amorphous GaZnO_x (Ga/Zn = 2/1), O atom (bonded to 2 Ga and 1 Zn; 3.85 Å from the defect) at an O vacancy holding two H (charge 0; as two H on metals; the missing O was bonded to 3 Ga; nearest metals Ga at 1.9 Å, Ga at 2.0 Å, Ga at 2.4 Å, Ga at 3.3 Å and Ga at 3.4 Å) by r2SCAN (remark: such values missed their lab check; a learned potential made the glass) → ¹⁷O NMR quadrupolar coupling parameter C_Q 4.41 MHz, asymmetry ηQ of the quadrupole coupling tensor 0.83
amorphous InGaZnO4 of low density (5.24 g/cm³), O atom (bonded to 1 In and 2 Ga; 3.05 Å from the defect) at an O vacancy holding one H (charge -1; as H on metal; the missing O was bonded to 2 In and 2 Zn; nearest metals In at 1.7 Å, Zn at 1.8 Å, In at 2.1 Å, Zn at 2.3 Å and Ga at 3.4 Å) by r2SCAN (remark: such values missed their lab check; a learned potential made the glass; it may ionize in a larger cell; metals trap two of the electrons, and in HSE06 such forms are almost never as stable as charge +1) → ¹⁷O NMR quadrupolar coupling parameter C_Q 4.96 MHz, asymmetry ηQ of the quadrupole coupling tensor 0.37
amorphous InGaO_x (In/Ga = 1/5), O atom (bonded to 2 In and 1 Ga; 3.49 Å from the defect) at an O vacancy (charge 0; the missing O was bonded to 2 In and 2 Ga; nearest metals In at 2.0 Å, In at 2.0 Å, Ga at 2.1 Å, Ga at 2.5 Å and Ga at 3.1 Å) by r2SCAN (remark: such values missed their lab check; a learned potential made the glass) → ¹⁷O NMR quadrupolar coupling parameter C_Q 5.13 MHz, asymmetry ηQ of the quadrupole coupling tensor 0.37
amorphous In-Ga-Zn oxide (In:Ga:Zn = 4:2:3), O atom (neighbours In at 2.08 Å (which has 5 O), In at 2.09 Å (5 O), In at 2.11 Å (4 O); 2.45 Å from the defect) at interstitial H (charge -1; as H on metal; nearest metals In at 1.8 Å, In at 2.2 Å, Zn at 2.4 Å, In at 2.5 Å and In at 3.1 Å) by r2SCAN (remark: such values missed their lab check; a learned potential made the glass; usually not the lowest form at this charge) → ¹⁷O NMR quadrupolar coupling parameter C_Q 5.67 MHz, asymmetry ηQ of the quadrupole coupling tensor 0.23
amorphous GaZnO_x (Ga/Zn = 5/1), O atom (bonded to 3 Ga; 3.01 Å from the defect) at an O vacancy (charge 0; the missing O was bonded to 3 Ga; nearest metals Ga at 1.5 Å, Ga at 1.9 Å, Ga at 2.5 Å, Ga at 3.1 Å and Ga at 3.5 Å) by HSE06 on r2SCAN geometries (remark: such values missed their lab check; a learned potential made the glass) → ¹⁷O NMR quadrupolar coupling parameter C_Q 5.98 MHz
amorphous multicomponent oxide with In, Ga and Zn cations in a mole ratio of 2:1:2, O atom (bonded to 3 In at 2.09 to 2.23 Å), no defects, quench #1 by LAK on r2SCAN geometries (remark: such values missed their lab check; a learned potential made the glass) → ¹⁷O NMR quadrupolar coupling parameter C_Q 4.82 MHz
non-crystalline In₂O₃, O atom (bonded to 3 In at 2.08 to 2.12 Å), no defects, quench #3 by r2SCAN (remark: such values missed their lab check; a learned potential made the glass) → ¹⁷O NMR quadrupolar coupling parameter C_Q 4.87 MHz, asymmetry ηQ of the quadrupole coupling tensor 0.53
amorphous InGaO_x (In/Ga = 1/1), O atom (bonded to 1 In and 2 Ga; to 2 In and 2 Ga without the defect; 2.27 Å from the defect) at an O vacancy (charge +2; the missing O was bonded to 1 In and 2 Ga; nearest metals Ga at 1.8 Å, In at 2.3 Å, Ga at 2.7 Å, Ga at 2.8 Å and In at 3.2 Å) by LAK on r2SCAN geometries (remark: such values missed their lab check; a learned potential made the glass; includes a lasting rearrangement of the glass) → ¹⁷O NMR quadrupolar coupling parameter C_Q -3.35 MHz
amorphous InGaO_x (In/Ga = 3/1), O atom (bonded to 3 In and 1 Ga; 3.58 Å from the defect) at interstitial H (charge +1; as a hydroxyl; nearest metals In at 2.8 Å, Ga at 2.9 Å, In at 2.9 Å, In at 3.1 Å and In at 3.1 Å) by HSE06 on r2SCAN geometries (remark: such values missed their lab check; a learned potential made the glass; includes a lasting rearrangement of the glass) → ¹⁷O NMR quadrupolar coupling parameter C_Q -2.56 MHz
amorphous In-Ga-Zn oxide (In:Ga:Zn = 10:1:1), O atom (bonded to 2 In and 2 Zn; 3.97 Å from the defect) at an O vacancy (charge +2; the missing O was bonded to 2 In and 1 Ga; nearest metals In at 2.0 Å, In at 2.2 Å, Ga at 2.3 Å, In at 3.6 Å and Zn at 3.8 Å) by LAK on r2SCAN geometries (remark: such values missed their lab check; a learned potential made the glass; includes a lasting rearrangement of the glass) → ¹⁷O NMR quadrupolar coupling parameter C_Q 2.17 MHz
amorphous In-Ga oxide (In:Ga = 2:1), O atom (bonded to 3 In; 2.26 Å from the defect) at an O vacancy (charge +2; the missing O was bonded to 3 In and 1 Ga; nearest metals Ga at 2.1 Å, In at 2.2 Å, In at 2.6 Å, In at 2.6 Å and Ga at 3.3 Å) by HSE06 on r2SCAN geometries (remark: such values missed their lab check; a learned potential made the glass) → ¹⁷O NMR quadrupolar coupling parameter C_Q 6.19 MHz
amorphous In-Ga-Zn oxide (In:Ga:Zn = 2:2:1), O atom (bonded to 2 In, 1 Ga and 1 Zn; 3.78 Å from the defect) at interstitial H (charge -1; as a hydroxyl; nearest metals Zn at 2.3 Å, Ga at 2.4 Å, Ga at 2.4 Å, In at 2.8 Å and In at 2.9 Å) by HSE06 on r2SCAN geometries (remark: such values missed their lab check; a learned potential made the glass; it may ionize in a larger cell; metals trap two of the electrons, and in HSE06 such forms are almost never as stable as charge +1) → ¹⁷O NMR quadrupolar coupling parameter C_Q -2.51 MHz